DFT results

r²SCAN+rVV10 predicts that a substrate-free Hf₀.₅Zr₀.₅O₂ film with a thickness of 2 cation layers, cut parallel to the (010) plane of the polar Pca21 crystal (c-axis polarization, alternating hafnium and zirconium planes, H₂O uptake of 2 per 27 Å² per side) (remark: not checked against measurements) has a surface stress f along the 5.06 Å cell axis (f > 0 for tension) of -1.16 N/m.